DFT results

We ran DFT-PBEsol on the silver indium antimonide Ag₈In₂Sb in C2/m, monoclinic and found that its enthalpy of formation is 0.06 eV/atom.
We ran DFT (r2SCAN) on La₂NTeF in C2/m, monoclinic and found that its enthalpy of formation is -2.62 eV/atom.
When YZnAl₄ intermetallic in F-43m, cubic is calculated with AM05, the enthalpy of formation is -0.10 eV/atom.
When As2Ir2O7 in Fd-3m is calculated with DFT-PBEsol, the enthalpy of formation is -0.91 eV/atom.
When FeAu intermetallic in R-3m, rhombohedral (spins ferromagnetic) is calculated with DFT (LDA) (remark: doubtful: it includes the strain energy of another functional's geometry), the enthalpy of formation is 0.32 eV/atom.
We ran DFT (LDA) on Mg₄SSe₂Te in Ama2, orthorhombic and found that its enthalpy of formation is -1.20 eV/atom.
We ran SCAN+rVV10 on the titanium molybdenum germanide TiMoGe₄ in F222, orthorhombic (remark: doubtful: it includes the strain energy of another functional's geometry) and found that its enthalpy of formation is -0.31 eV/atom.
When TiSnSe₃Te in Cm, monoclinic is calculated with r2SCAN+rVV10, the enthalpy of formation is -0.73 eV/atom.
When BaAg2SiTe3Se in Cmm2 is calculated with WC, the enthalpy of formation is -0.52 eV/atom.
When Zn₅MgSeTe₅ in P3m1, trigonal is calculated with PET-OMat-S (machine-learned potential), the enthalpy of formation is -0.60 eV/atom.
When HfGeO₄ (hafnium germanate) in I-4m2, tetragonal is calculated with OFR2, the enthalpy of formation is -2.58 eV/atom.
When Tl2LiTiCl6 in P-3m1 is calculated with hybrid DFT (HSE06), the enthalpy of formation is -1.61 eV/atom.
When SrAu2 in P6/mmm is calculated with OFR2, the enthalpy of formation is -0.72 eV/atom.
When cubic BaZrO3 in Pm-3m (started as P4/mbm) is calculated with BLYP, the enthalpy of formation is -3.41 eV/atom. When it is measured, the formation enthalpy is -1779.5 kJ/mol (298 K).
When CaZn₂Ga intermetallic in R-3m, rhombohedral is calculated with DFT (r2SCAN), the enthalpy of formation is -0.27 eV/atom.
We ran hybrid DFT (HSE06) on CaGeS2O8 in R-3m and found that its enthalpy of formation is -1.72 eV/atom.
When Ca₂In₃Cu₂ intermetallic in C2/m, monoclinic is calculated with PET-OMat-S (machine-learned potential), the enthalpy of formation is -0.28 eV/atom.
When the gadolinium nickel silicide GdNiSi in I4₁md, tetragonal is calculated with DFT-PBEsol, the enthalpy of formation is -0.82 eV/atom.
When the scandium bismuth selenide Sc₂BiSe in Pmmn, orthorhombic is calculated with TPSS (remark: doubtful: it includes the strain energy of another functional's geometry), the enthalpy of formation is -1.17 eV/atom.
When MgZnO2 in Pm is calculated with DFT (r2SCAN), the enthalpy of formation is -2.30 eV/atom.
We ran PBEsol+D3(BJ) on SrAg2Ga3 in P6/mmm and found that its enthalpy of formation is -0.35 eV/atom.
When YAgSi in P-62m is calculated with MACE-MPA-0 (machine-learned potential), the enthalpy of formation is -0.61 eV/atom.
We ran DFT (r2SCAN) on AlGa₃N₂As₂ in Pm, monoclinic and found that its enthalpy of formation is -0.42 eV/atom.
When Si₂Ge in P6₃/mmc, hexagonal is calculated with DFT (r2SCAN), the enthalpy of formation is 0.76 eV/atom.